Calculated properties

Crystal, Space group, Case, Theory, Result
Al4NPSb2, R3m, on the lattice of Ga4NPSb2, DFT-r2SCAN, mean nearest-neighbour (NN) spacing 2.303 Å; mean first-shell distance ⟨R⟩ for the Al site 2.432 Å
Ga₂NiBa, Cmcm, [001]–[010] shear strain: +1.12%, DFT-r2SCAN, mean nearest-neighbour (NN) spacing 2.640 Å; minimum first-shell coordination distance d_min of Ni 2.452 Å; maximum first-shell Ni–neighbour separation r_max 2.487 Å